| crystal | space group | functional | result |
|---|---|---|---|
| KHg₂ | P6/mmm | DFT (r2SCAN) | shear modulus 7 GPa; E-modulus 18 GPa |
| BaBON | R3̄c | hybrid DFT (HSE06) | total magnetic moment per atom 0.00 μB per atom |